the gas-phase dissociative ionization e⁻ + POF3 → POF2⁺ + F + 2 e⁻; CCSD(T)//ωB97X-D3(BJ) (remark: not checked against measurements); thermodynamic energy threshold E_thr at 0 K 16.11 eV
adsorbed NF3 on bare W(110), adsorbed as the whole molecule, 0.88 per square nanometre; r2SCAN+rVV10 (remark: at best metastable, as a reacted form is lower in r2SCAN+rVV10); total Bader charge summed over the adsorbate atoms, net of nuclear charge -0.18 e; work function change upon adsorption -0.22 eV
bare TiN(100) surface, tricarbonyl(trimethylenemethane)ruthenium adsorbed, supercell area 1.16 nm², p_gas = 10 Pa; transition-state theory on optB88-vdW//r2SCAN+rVV10 (remark: not checked against measurements); log10 θ_eq of the intact molecule at 250 °C, neglecting reactions -3.6
SnEt4 adsorbed on α-cristobalite SiO2(101) with 4.9 single silanols per nm², adsorbed as the whole molecule, 0.61 per square nanometre; r2SCAN+rVV10; minimum non-bonding separation of adsorbate C from surface H 2.39 Å